[GLLB-SC] tetragonal ZrSnSe2S2 (P-4), +1.6% equibiaxial strain in (110) (remark: doubtful): directionally averaged hole effective mass (harmonic mean) = 1.761 m0